Calculated properties

Crystal; Symmetry; Case; Theory; Remark; Result
CaBi2O6; Pmn21; -; PBEsol; -; formation energy from the elements -1.30 eV/atom
monoclinic Al₂Ga₃As₂Sb₃; Cm; -; MACE-MPA-0 (machine-learned potential); -; mean atomic volume 27.1 Å^3/atom
Re₂WS₆; -; ultrathin sheet; LDA; -; E_vac − EF 4.17 eV
TaMoCo6; P4/mmm; Re substituting for Mo, 1 in 4; PBE; -; substitutional energy 0.14 eV
trigonal Ge₂SbInS₅; P3m1; ultrathin sheet, 2-layer stack; rVV10; -; "average nearest-neighbour interatomic distance 2.693 Å; separation of the outermost nuclei along the surface normal 28.15 Å; average spacing between adjacent layers 15.46 Å"
1T-PdTe₂; -; (112̄0) face, 8.1 Å slab; PBEsol; -; N(E) within ~0.2 eV of EF 0.571 states/eV per atom
tetragonal PdPtSi; I4̄m2; (100) face, 4.0 Å slab; PBEsol; doubtful; N(E) within ~0.2 eV of EF 0.422 states/eV per atom
orthorhombic Li₂SiO₃; Cmc2₁; neutral Li_{Si} defect, relative to the pure elements, supercell of 48 atoms; LAK; doubtful: it includes the strain energy of another functional's geometry; E_form 10.05 eV
Ge3SiO8; C2/m; neutral Si vacancy, 48-atom cell, from the pure elements; r²SCAN+rVV10; doubtful: it includes the strain energy of another functional's geometry; E_form 15.74 eV
1T-CrTe₂; P3̄m1; ultrathin sheet, 1L nanosheet; r²SCAN+rVV10; -; E_vac − EF 5.66 eV
trigonal Cd₂PI; P3m1; (112̄0) face, 6.5 Å slab; PBE; -; conduction band minimum below the vacuum level 3.75 eV
AlYO₃; -; (112̄0) surface slab, thickness of about 11 Å, with substitution of the outermost O by S; PBE; -; VBM depth below vacuum 7.39 eV